DFT results

amorphous In-Ga-Zn oxide (In:Ga:Zn = 1:1:4), Zn atom (bonded to 4 O; 3.50 Å from the defect) at an O vacancy holding one H (charge -1; as H on metal; the missing O was bonded to 1 In and 2 Zn; nearest metals Zn at 1.9 Å, Zn at 1.9 Å, In at 2.5 Å, Zn at 3.0 Å and Ga at 3.1 Å) by LAK on r2SCAN geometries (remark: such values missed their lab check; a learned potential made the glass; metals trap two of the electrons, and in HSE06 such forms are almost never as stable as charge +1; includes a lasting rearrangement of the glass) => ⁶⁷Zn quadrupole coupling constant (C_Q) 23.9 MHz
amorphous ternary oxide containing indium and zinc in a mole ratio of 1 to 1, Zn atom (bonded to 4 O; 3.51 Å from the defect) at interstitial H (charge -1; as a hydroxyl; nearest metals In at 2.6 Å, Zn at 2.6 Å, In at 2.6 Å, Zn at 2.7 Å and In at 2.9 Å) by HSE06 on r2SCAN geometries (remark: such values missed their lab check; a learned potential made the glass; it may ionize in a larger cell; metals trap two of the electrons, and in HSE06 such forms are almost never as stable as charge +1) => ⁶⁷Zn quadrupole coupling constant (C_Q) 11.4 MHz
low-density a-InGaZnO4 (ρ = 4.75 g/cm³), Zn atom (bonded to 4 O; 1.94 Å from the defect) at an O vacancy (charge +2; the missing O was bonded to 2 In and 2 Zn; nearest metals Zn at 1.9 Å, Zn at 2.3 Å, In at 2.3 Å, In at 3.0 Å and Zn at 3.3 Å) by HSE06 on r2SCAN geometries (remark: such values missed their lab check; a learned potential made the glass; the structure isn't a minimum in HSE06; includes a lasting rearrangement of the glass) => ⁶⁷Zn quadrupole coupling constant (C_Q) 23.0 MHz
a-In–Ga–Zn–O with cation ratio In:Ga:Zn = 1:1:2, Zn atom (bonded to 5 O; to 4 O without the defect; 3.99 Å from the defect) at interstitial H (charge -1; as H on metal; nearest metals Ga at 1.6 Å, Zn at 1.9 Å, Zn at 2.3 Å, In at 3.0 Å and Zn at 3.2 Å) by LAK on r2SCAN geometries (remark: such values missed their lab check; a learned potential made the glass; usually not the lowest form at this charge; includes a lasting rearrangement of the glass) => ⁶⁷Zn quadrupole coupling constant (C_Q) -26.6 MHz
a-In–Ga–Zn–O with cation ratio In:Ga:Zn = 2:1:1, Zn atom (bonded to 5 O; 3.23 Å from the defect) at interstitial H (charge -1; as a hydroxyl; nearest metals Ga at 2.4 Å, Ga at 2.7 Å, In at 2.7 Å, Ga at 2.8 Å and Ga at 3.1 Å) by r2SCAN meta-GGA (remark: such values missed their lab check; a learned potential made the glass; the structure isn't a minimum in HSE06; it may ionize in a larger cell; metals trap two of the electrons, and in HSE06 such forms are almost never as stable as charge +1) => ⁶⁷Zn quadrupole coupling constant (C_Q) 17.3 MHz, EFG tensor asymmetry 0.46
amorphous Ga-Zn oxide (Ga:Zn = 1:5), Zn atom (bonded to 4 O; 2.60 Å from the defect) at interstitial H (charge -1; as a hydroxyl; nearest metals Zn at 2.5 Å, Zn at 2.5 Å, Zn at 2.6 Å, Zn at 2.6 Å and Zn at 3.1 Å) by r2SCAN meta-GGA (remark: such values missed their lab check; a learned potential made the glass; metals trap two of the electrons, and in HSE06 such forms are almost never as stable as charge +1; includes a lasting rearrangement of the glass) => ⁶⁷Zn quadrupole coupling constant (C_Q) 28.4 MHz, EFG tensor asymmetry 0.50
a-In–Ga–Zn–O with cation ratio In:Ga:Zn = 5:1:3, Zn atom (bonded to 4 O; 3.58 Å from the defect) at an O vacancy holding one H (charge -1; as H on metal; the missing O was bonded to 2 In, 1 Ga and 1 Zn; nearest metals Ga at 2.0 Å, In at 2.2 Å, In at 2.2 Å, Zn at 2.3 Å and In at 3.4 Å) by LAK on r2SCAN geometries (remark: such values missed their lab check; a learned potential made the glass; it may ionize in a larger cell; metals trap two of the electrons, and in HSE06 such forms are almost never as stable as charge +1) => ⁶⁷Zn quadrupole coupling constant (C_Q) 29.1 MHz
amorphous ternary oxide containing gallium and zinc in a mole ratio of 1 to 1, Zn atom (bonded to 4 O; 3.72 Å from the defect) at an O vacancy holding two H (charge 0; as two H on metals; the missing O was bonded to 2 Ga and 2 Zn; nearest metals Ga at 1.9 Å, Zn at 2.3 Å, Zn at 2.7 Å, Zn at 3.0 Å and Ga at 3.0 Å) by r2SCAN meta-GGA (remark: such values missed their lab check; a learned potential made the glass) => ⁶⁷Zn quadrupole coupling constant (C_Q) -13.2 MHz, EFG tensor asymmetry 0.56
a-In–Ga–Zn–O with cation ratio In:Ga:Zn = 2:1:2, Zn atom (bonded to 3 O and 1 H; to 4 O without the defect; 1.72 Å from the defect) at an O vacancy holding one H (charge +1; as H on metal; the missing O was bonded to 2 In and 2 Zn; nearest metals Zn at 1.8 Å, Zn at 1.9 Å, In at 2.2 Å, In at 2.6 Å and Ga at 3.4 Å) by HSE06 on r2SCAN geometries (remark: such values missed their lab check; a learned potential made the glass) => ⁶⁷Zn quadrupole coupling constant (C_Q) -22.7 MHz
amorphous ternary oxide containing indium and zinc in a mole ratio of 1 to 3, Zn atom (bonded to 4 O at 1.92 to 2.04 Å), defect-free, quenched sample 3 by r2SCAN with semicore states (remark: such values missed their lab check; a learned potential made the glass) => ⁶⁷Zn quadrupole coupling constant (C_Q) 25.7 MHz
amorphous In-Ga-Zn oxide (In:Ga:Zn = 1:3:6), Zn atom (with a share of the trapped electrons; neighbours O at 1.96, 1.98 and 2.03 Å; nearest metal Ga at 2.52 Å; 1.53 Å from the defect) at an O vacancy (charge 0; the missing O was bonded to 1 Ga and 3 Zn; nearest metals Zn at 1.5 Å, Ga at 1.5 Å, Zn at 2.0 Å, Zn at 2.3 Å and Zn at 3.4 Å) by r2SCAN meta-GGA (remark: such values missed their lab check; a learned potential made the glass) => ⁶⁷Zn quadrupole coupling constant (C_Q) 14.4 MHz, EFG tensor asymmetry 0.36
amorphous Ga-Zn oxide (Ga:Zn = 2:1), Zn atom (bonded to 5 O at 1.93 to 2.15 Å), defect-free, quenched sample 2 by LAK on r2SCAN geometries (remark: such values missed their lab check; a learned potential made the glass) => ⁶⁷Zn quadrupole coupling constant (C_Q) 26.5 MHz
a-In–Ga–Zn–O with cation ratio In:Ga:Zn = 4:2:3, Zn atom (bonded to 4 O; 3.60 Å from the defect) at interstitial H (charge -1; as a hydroxyl; nearest metals Ga at 2.4 Å, Zn at 2.5 Å, Ga at 2.8 Å, Ga at 2.9 Å and In at 3.0 Å) by HSE06 on r2SCAN geometries (remark: such values missed their lab check; a learned potential made the glass; it may ionize in a larger cell; metals trap two of the electrons, and in HSE06 such forms are almost never as stable as charge +1; includes a lasting rearrangement of the glass) => ⁶⁷Zn quadrupole coupling constant (C_Q) -13.9 MHz
amorphous In-Ga-Zn oxide (In:Ga:Zn = 2:1:3), Zn atom (bonded to 5 O; 2.15 Å from the defect) at an O vacancy holding two H (charge +2; as one H on metal and a hydroxyl; the missing O was bonded to 1 In and 3 Zn; nearest metals Zn at 1.7 Å, Zn at 2.2 Å, Zn at 2.2 Å, In at 2.5 Å and Zn at 3.0 Å) by r2SCAN meta-GGA (remark: such values missed their lab check; a learned potential made the glass) => ⁶⁷Zn quadrupole coupling constant (C_Q) -24.1 MHz, EFG tensor asymmetry 0.76
amorphous Ga-Zn oxide (Ga:Zn = 1:2), Zn atom (bonded to 4 O; 2.49 Å from the defect) at interstitial H (charge -1; as a hydroxyl; nearest metals Zn at 2.4 Å, Ga at 2.5 Å, Zn at 2.5 Å, Zn at 2.5 Å and Ga at 3.0 Å) by r2SCAN meta-GGA (remark: such values missed their lab check; a learned potential made the glass; metals trap two of the electrons, and in HSE06 such forms are almost never as stable as charge +1) => ⁶⁷Zn quadrupole coupling constant (C_Q) 21.7 MHz, EFG tensor asymmetry 0.53
amorphous In-Ga-Zn oxide (In:Ga:Zn = 1:4:1), Zn atom (bonded to 4 O at 1.91 to 2.03 Å), defect-free, quenched sample 1 by LAK on r2SCAN geometries (remark: such values missed their lab check; a learned potential made the glass) => ⁶⁷Zn quadrupole coupling constant (C_Q) 26.5 MHz
a-In–Ga–Zn–O with cation ratio In:Ga:Zn = 1:3:2, Zn atom (bonded to 4 O; 2.37 Å from the defect) at an O vacancy holding one H (charge -1; as H on metal; the missing O was bonded to 2 In and 1 Ga; nearest metals In at 1.4 Å, In at 1.8 Å, Ga at 2.3 Å, Zn at 3.4 Å and Zn at 3.4 Å) by r2SCAN meta-GGA (remark: such values missed their lab check; a learned potential made the glass; metals trap two of the electrons, and in HSE06 such forms are almost never as stable as charge +1) => ⁶⁷Zn quadrupole coupling constant (C_Q) 26.5 MHz, EFG tensor asymmetry 0.55
a-In–Ga–Zn–O with cation ratio In:Ga:Zn = 5:1:6, Zn atom (bonded to 4 O; 3.70 Å from the defect) at an O vacancy (charge +2; the missing O was bonded to 2 In and 2 Zn; nearest metals Zn at 2.0 Å, Zn at 2.4 Å, In at 2.4 Å, In at 2.7 Å and Zn at 3.0 Å) by r2SCAN meta-GGA (remark: such values missed their lab check; a learned potential made the glass) => ⁶⁷Zn quadrupole coupling constant (C_Q) 21.5 MHz, EFG tensor asymmetry 0.77
amorphous ternary oxide containing indium and zinc in a mole ratio of 1 to 5, Zn atom (bonded to 5 O; 3.31 Å from the defect) at interstitial H (charge -1; as H on metal; nearest metals Zn at 1.6 Å, Zn at 1.7 Å, Zn at 2.4 Å, Zn at 2.6 Å and Zn at 3.1 Å) by LAK on r2SCAN geometries (remark: such values missed their lab check; a learned potential made the glass; usually not the lowest form at this charge) => ⁶⁷Zn quadrupole coupling constant (C_Q) 22.8 MHz
amorphous In-Zn oxide (In:Zn = 5:1), Zn atom (bonded to 5 O; 3.80 Å from the defect) at an O vacancy (charge +2; the missing O was bonded to 4 In; nearest metals In at 2.1 Å, In at 2.2 Å, In at 2.4 Å, In at 2.8 Å and In at 3.6 Å) by r2SCAN meta-GGA (remark: such values missed their lab check; a learned potential made the glass) => ⁶⁷Zn quadrupole coupling constant (C_Q) 29.7 MHz, EFG tensor asymmetry 0.63
amorphous In-Ga-Zn oxide (In:Ga:Zn = 3:1:2), Zn atom (bonded to 4 O at 1.95 to 2.12 Å), defect-free, quenched sample 3 by HSE06 on r2SCAN geometries (remark: such values missed their lab check; a learned potential made the glass) => ⁶⁷Zn quadrupole coupling constant (C_Q) 34.1 MHz